Compound	Symmetry	Case	observed	Functional	Remark	Result
CaFeIrP2	I-4m2	(100) surface, 3.9 Å film	-	DFT (LDA)	doubtful: the cells may differ in a second way, such as a distortion that only some of them made, so their differences needn't come from the stated change	magnetic moment per atom 0.38 μB per atom
LaYO3	P6/mmm	(10-11) surface, 4.0 Å film	-	HSE12	-	conduction band minimum below the vacuum level 1.00 eV
Ge9Si2Sn	Cm	substitutional Ga impurity at the Ge site (site 4 of 9), 1-in-27 replacement	-	AM05	doubtful: it includes the strain energy of another functional's geometry	substitution energy E_sub 0.14 eV
FeB	Cmcm	(100) surface, 8.5 Å film	FeB (Pnma): work function = 3.6 eV	DFT-HSE06	doubtful	work function Φ 4.36 eV